Simulation summary

GGA-PBEsol run on NiPd2SiGe2 (P-4m2) finished: density of states within about 0.2 eV of the Fermi level = 0.305 states/eV per atom
r²SCAN run on yttrium disilicide (P6/mmm), +2.25% shear, axes [1-100] and [11-20] finished: density of states within about 0.2 eV of the Fermi level = 0.551 states/eV per atom, mean Fermi velocity = 7.283 10⁵ m/s
rev-vdW-DF2 run on HgYSTe (R-3m) finished: density of states within about 0.2 eV of the Fermi level = 0.666 states/eV per atom
HSE run on Pt2MnMgN (P4/mmm) (remark: not the ground state) finished: density of states within about 0.2 eV of the Fermi level = 0.195 states/eV per atom, spin polarisation near the Fermi level = -17.36 %, largest spin moment on one atom = 3.807 μB
r2SCAN+SOC run on Pd4W (R-3m) finished: density of states within about 0.2 eV of the Fermi level = 1.050 states/eV per atom
HISS run on Ni2PtCoSi4 (I4mm) finished: density of states within about 0.2 eV of the Fermi level = 0.172 states/eV per atom
mBEEF run on MoTa2Ge2Si4 (C2), at a pressure of 12 GPa finished: density of states within about 0.2 eV of the Fermi level = 0.307 states/eV per atom
SCAN+rVV10 run on MoAs2 (C2/m) finished: density of states within about 0.2 eV of the Fermi level = 0.318 states/eV per atom
revTPSS run on anti-CdI2-type dititanium oxide, +2.25% shear, axes [0001] and [1-100] finished: density of states within about 0.2 eV of the Fermi level = 0.351 states/eV per atom, mean Fermi velocity = 3.972 10⁵ m/s
GGA-PBEsol run on W2Ta5 (C2/m), under biaxial strain of -0.5% in the (001) plane finished: density of states within about 0.2 eV of the Fermi level = 0.908 states/eV per atom, energy relative to the unstrained cell = 0.874 meV/atom, mean in-plane stress, positive in tension = -1.817 GPa
vdW-DF-cx run on Ru5Mo (Cmmm), at a pressure of 1.5 GPa finished: density of states within about 0.2 eV of the Fermi level = 1.106 states/eV per atom
HSE run on Pd6NiBi (P4/mmm), -1% uniaxial strain along [001] finished: density of states within about 0.2 eV of the Fermi level = 0.401 states/eV per atom, spin polarisation near the Fermi level = -25.24 %, largest spin moment on one atom = 1.531 μB
GGA-PBEsol run on Bi3PtNi (P21/m) finished: density of states within about 0.2 eV of the Fermi level = 0.512 states/eV per atom
optPBE-vdW run on Ti5Se3S (Cm) finished: density of states within about 0.2 eV of the Fermi level = 0.772 states/eV per atom
GGA-PBEsol run on LaGa2Si2 (P-3m1) finished: density of states within about 0.2 eV of the Fermi level = 0.415 states/eV per atom
r2SCAN+D3(BJ) run on hexagonal molybdenum phosphide finished: density of states within about 0.2 eV of the Fermi level = 0.364 states/eV per atom, mean Fermi velocity = 6.516 10⁵ m/s